According to ωB97M-V/SMD//B3LYP-D4, the second transition state in the aqueous cleavage of the Y-O bond of YCl2(H2O)-OY(OH)2(H2O) (a cluster model of Y2O3) by H3PO4 (3 further explicit waters, etchant at 1 mol/L, a path on which the metal first binds the new group; at this point: Y-O forms) has a Wiberg bond index of the Y–O bond to the leaving group of 0.44, an intrinsic atomic orbital (IAO) charge on the Y center of 1.20 e, a q_IAO(leaving O) of -0.81 e and a bond order (Wiberg) of the nascent Y–O bond of 0.08.